Calculated properties

## diamond cubic Si (No. 227), complex formed by a substitutional In atom and a C interstitial, charge 0, spin 1/2, about Cs symmetry, nucleus: C with 3 Si at 1.80 to 1.83 Å, part of the defect and with the most spin
DD-PBE0 on HSE06 geometries results
remark: sensitive to the k-mesh; rough, as it's sensitive to the k-mesh
isotropic ¹³C hyperfine coupling constant: 40.8 MHz
axial component b of the carbon-13 hyperfine tensor (A∥ = a + 2b): 41.6 MHz

## Mo(110) (clean surface), reaction C6H17N2Si* + H2 → SiMe2(NMe2)2 + H* at a full inhibitor layer of bis(dimethylamino)dimethylsilane (bound by SiMe2(NMe2)2 → SiC6H17N2* + ½ H2; 2.0 per nm²), in-plane cell area 1.54 nm², pressure of the gas 10 Pa
transition-state theory on optB88-vdW//r2SCAN+rVV10 results
remark: r2SCAN+rVV10 missed its lab check on layers' densities and losses; a barrierless path may exist; a higher saddle may lie on the way; the loss may only thin the layer
log10 of the net turnover frequency in s⁻¹ at 150 °C, neglecting competing reactions: 0.7
log10 of the net turnover frequency in s⁻¹ at 250 °C, neglecting competing reactions: 2.1
log10 of the net turnover frequency in s⁻¹ at 350 °C, neglecting competing reactions: 2.1
log10 of the net turnover frequency in s⁻¹ at 450 °C, neglecting competing reactions: 2.2

## gas-phase dissociative electron attachment e⁻ + Ru(EtCp)Et → Ru(EtCp) + C2H5⁻
PBE0-D3(BJ)//ωB97X-D3(BJ) results
remark: not checked against measurements
0 K thermochemical threshold energy: 3.48 eV

## amorphous SiO2 with a surface OH density of 4.1 nm⁻², reaction O-H* + SiH3Me → O-SiH2Me* + H2 (first ligand exchange), simulation box cross-sectional area: 1.45 nm2
transition-state theory on RPBE//r2SCAN+rVV10 results
remark: r2SCAN+rVV10 missed its lab check on barriers; one patch of a glass that a learned potential made
log10 of the reaction rate per free site (s⁻¹) from the gas phase at 1 Torr and 100 °C: -22.1
log10 of the reaction rate per free site (s⁻¹) from the gas phase at 1 Torr and 200 °C: -17.2
log10 of the reaction rate per free site (s⁻¹) from the gas phase at 1 Torr and 300 °C: -14.0
log10 of the reaction rate per free site (s⁻¹) from the gas phase at 1 Torr and 400 °C: -11.7

## ligand redistribution ScCl3(g) + BH3(g) → ScHCl2(g) + BH2Cl(g)
collision-limit rate theory on CCSD(T)//ωB97X-D3(BJ) results
remark: not checked against measurements; no saddle was found, and the real rate may be far lower
log10 of an upper bound on the high-pressure-limit rate coefficient in cm³ molecule⁻¹ s⁻¹ at 100 °C: -25.8
log10 of an upper bound on the high-pressure-limit rate coefficient in cm³ molecule⁻¹ s⁻¹ at 200 °C: -21.9
log10 of an upper bound on the high-pressure-limit rate coefficient in cm³ molecule⁻¹ s⁻¹ at 300 °C: -19.4
log10 of an upper bound on the high-pressure-limit rate coefficient in cm³ molecule⁻¹ s⁻¹ at 400 °C: -17.6

## ZrO2:Er (Pca2₁, 6.25% cation-site substitution, 1.56% of O sites vacant for charge balance), ε_biax = 0%, (111) film, one Zr30Er2O63 SQS, monodomain, axes: 1 long, 3 along P (P = 0 in fluorite)
r2SCAN meta-GGA results
remark: not checked against measurements
elastic stiffness coefficient c44 (Voigt notation): 80 GPa
elastic stiffness coefficient c55 (Voigt notation): 72 GPa
elastic stiffness coefficient c66 (Voigt notation): 107 GPa

## m-HfO2, Au substituting for Hf, total magnetic moment 0 μB for q = -1 and 1 μB for q = -2
HSE06 hybrid DFT results
remark: such barriers missed their lab check, and real ones can be far lower
height of the crossing point above the initial-state minimum in the configuration coordinate diagram, electron capture at q = -1: 0.18 eV
ΔEb for e⁻ capture (Marcus), initial charge state -1: 0.17 eV

## CH3Cl(a) → CH3(a) + Cl(a) on the Si-terminated (10-12) face of TaSi2
RPBE//rev-vdW-DF2 results
remark: a structure isn't fully relaxed; the reactant is unbound in this method, so this means little
activation energy from the adsorbed reactant: 0.84 eV

## wurtzite Al0.83Sc0.17N alloyed with In at 4.17% of the cation sites, unstressed, disorder represented by a single Al38Sc8In2N48 quasirandom cell
r2SCAN+rVV10 results
open-circuit longitudinal sound velocity along the c axis: 9.57 km/s

## the gas-phase reaction CH3CH2I → C2H4 + HI
r2SCAN-D4//PBE0-D3(BJ) results
remark: the same calculation in ωB97M-V missed its lab check on main-group barriers
enthalpy of activation at 298 K for a single step: 198.3 kJ mol⁻¹

## silicon dangling bond back-bonded to three silicon atoms near the interface of SiO2 with Si(001) (model #3), 0.8 Å into the Si from interface 2, total charge +1, reaction: Si-H + H in a bond of the channel → bare Si + H2
HSE06 hybrid DFT results
remark: one path at one site in one model; the H2 is bound to the site; this method missed its lab check
activation energy of the reverse reaction: 0.37 eV

## amorphous In-Ga-O with In:Ga = 2:1, In atom (bonded to 5 O; 3.92 Å from the defect) at an O vacancy holding one H (charge +1; as H on metal; the missing O was bonded to 2 In and 1 Ga; nearest metals In at 2.0 Å, In at 2.1 Å, Ga at 2.8 Å, In at 3.1 Å and Ga at 3.2 Å)
r2SCAN meta-GGA results
remark: not checked against measurements; a learned potential made the glass; includes a lasting rearrangement of the glass; without the cell's charged background, about 0.2 eV higher per unit of positive charge; with the core hole its sign may differ
initial-state chemical shift of the In 1s binding energy from its mean in the defect-free film: -0.18 eV
initial-state In 1s core-level binding energy shift relative to the same atom in the defect-free structure: -0.11 eV